Calculated properties

At the r2SCAN+D3(BJ) level, rhombohedral CH6BF4N3 (R3m) (at 1 GPa) shows a lowest ω_opt(Γ) (< 0 if imaginary) of 31.98 cm-1.
According to PET-OMAD-S (machine-learned potential), orthorhombic ScGa3Al2N6 (C222) has a lowest ω_opt(Γ) (< 0 if imaginary) of 164.1 cm-1.
According to DFT (PBEsol), monoclinic Zn3SnPb2As3Sb3 (Cm) has a lowest ω_opt(Γ) (< 0 if imaginary) of 30.82 cm-1.
At the Stillinger-Weber (force field) level, HgZn4S2Te3 (Cm) shows a lowest ω_opt(Γ) (< 0 if imaginary) of 60.01 cm-1.